* K4 Sb2 Zn1 (11-20) in R-3m, 5.9-Å-thick slab: r2SCAN+rVV10 surface formation energy 0.3 J/m^2
* Ag2 Ba1 S2 Si1 Te2 (100) in C2, 10.7-Å-thick slab: HSE06 calculated minimum vertical band gap 2.407 eV